Compound  Case  Theory  Remark  Isotropic ²⁷Al HFCC [MHz]  ²⁷Al anisotropic hyperfine constant b (A∥ = a + 2b) [MHz]
corundum (alumina)  oxygen divacancy, charge -1, spin 1/2, about Ci symmetry, nucleus: Al with 3 O at 1.88 to 2.06 Å, with the most spin, mean of 2 alike  DFT-HSE06  the isotropic part lacks core polarization  241  25.1